{"formula": "La3ScAu2", "sg": "Ibam", "xc": "r²SCAN", "spectral width of the hyperbolic regime [eV]": 0.00, "average interband dielectric loss factor ε″ over the 800–2500 nm band": 32}
{"formula": "Ti6PtTe2", "sg": "P-62m", "xc": "r²SCAN", "spectral width of the hyperbolic regime [eV]": 0.00, "average interband dielectric loss factor ε″ over the 800–2500 nm band": 45}
{"formula": "LaScPt", "sg": "P4/nmm", "xc": "r²SCAN", "spectral width of the hyperbolic regime [eV]": 0.00, "average interband dielectric loss factor ε″ over the 800–2500 nm band": 20}
{"formula": "LaMg4Pd2", "sg": "Cmmm", "xc": "r²SCAN", "spectral width of the hyperbolic regime [eV]": 0.00, "average interband dielectric loss factor ε″ over the 800–2500 nm band": 46}
{"formula": "Ni4Zn3Si", "sg": "P4/mmm", "xc": "r²SCAN", "spectral width of the hyperbolic regime [eV]": 0.00, "average interband dielectric loss factor ε″ over the 800–2500 nm band": 36}
{"formula": "Ca2Pd5Pt5", "sg": "Pmmm", "xc": "r²SCAN", "spectral width of the hyperbolic regime [eV]": 0.00, "average interband dielectric loss factor ε″ over the 800–2500 nm band": 43}
{"formula": "Mg2RhPt", "sg": "P4/mmm", "xc": "r²SCAN", "spectral width of the hyperbolic regime [eV]": 0.00, "average interband dielectric loss factor ε″ over the 800–2500 nm band": 37}
{"formula": "Nb4AuC3", "sg": "P63/mmc", "xc": "r²SCAN", "spectral width of the hyperbolic regime [eV]": 0.00, "average interband dielectric loss factor ε″ over the 800–2500 nm band": 42}
{"formula": "ScPd3Ga3", "sg": "R-3", "xc": "r²SCAN", "spectral width of the hyperbolic regime [eV]": 0.00, "average interband dielectric loss factor ε″ over the 800–2500 nm band": 38}
{"formula": "TiNiSi-type YPdAl", "xc": "r²SCAN", "spectral width of the hyperbolic regime [eV]": 0.00, "average interband dielectric loss factor ε″ over the 800–2500 nm band": 37}
{"formula": "Mg2CuIn3", "sg": "Cmcm", "xc": "r²SCAN", "spectral width of the hyperbolic regime [eV]": 0.00, "average interband dielectric loss factor ε″ over the 800–2500 nm band": 61}
{"formula": "Ti6BP2", "sg": "P-62m", "xc": "r²SCAN", "spectral width of the hyperbolic regime [eV]": 0.00, "average interband dielectric loss factor ε″ over the 800–2500 nm band": 38}